Simulation summary

crystal  system  functional  remark  result
substrate-free ZrO2 film 8 cation layers thick, cut parallel to the (110) plane of the tetragonal P42/nmc crystal  indexed on a 3.6 × 3.6 × 5.2 Å cell, with 2 H2O taken up on each face per 26 Å² cell  one-shot HSE06 on r²SCAN+rVV10 orbitals and geometries  the same calculation in r2SCAN+rVV10 missed its lab check; the bare film is only metastable  average adsorption energy E_ads per H2O molecule, referenced to the clean slab (negative if favourable) -1.490 eV
freestanding HfO2 membrane with (101) faces and 8 cation layers, derived from the polar oIII polymorph (Pca2_1)  polar axis c, at +3% biaxial strain, with 1 × (OH⁻ added on the positive face and H⁺ added on the negative face) per 39 Å² cell  one-shot HSE06 on r²SCAN+rVV10 orbitals and geometries  not checked against measurements; the bare film is only metastable  total-energy change per pair of compensating surface charges, relative to the bare film, with H2O consumed (negative if favored) -2.460 eV
substrate-free Hf0.5Zr0.5O2 film 6 cation layers thick, cut parallel to the (110) plane of the tetragonal P42/nmc crystal  indexed on a 3.6 × 3.6 × 5.2 Å cell, Hf and Zr in alternate planes, with 3 H2O taken up on each face per 26 Å² cell  PBEsol on r²SCAN+rVV10 geometries  the same calculation in r2SCAN+rVV10 missed its lab check; the bare film is only metastable  average adsorption energy E_ads per H2O molecule, referenced to the clean slab (negative if favourable) -1.374 eV